DFT results

According to DFT-r2SCAN, Zr<sub>2</sub>Pt<sub>2</sub>GeSi [R3m, no. 160] has a heat of formation of -1.14 eV per atom.